Calculated properties

| Compound | System | Method | Remark | Common logarithm of the infinite-dilution permeability in mol m⁻¹ s⁻¹ Pa⁻¹ at T = 25 °C (median of 5 supercells) | Common logarithm of the infinite-dilution permeability in mol m⁻¹ s⁻¹ Pa⁻¹ at T = 200 °C (median of 5 supercells) | Common logarithm of the infinite-dilution permeability in mol m⁻¹ s⁻¹ Pa⁻¹ at T = 400 °C (median of 5 supercells) | Common logarithm of the infinite-dilution permeability in mol m⁻¹ s⁻¹ Pa⁻¹ at T = 900 °C (median of 5 supercells) |
|---|---|---|---|---|---|---|---|
| densified amorphous SiO2 | one Xe atom | transition-state theory on r²SCAN+rVV10 | not checked against measurements; the glass is a bond-switching model; uncertain by an order of magnitude or more; a real film may be far more permeable | -90.8 | -62.6 | -48.4 | -33.9 |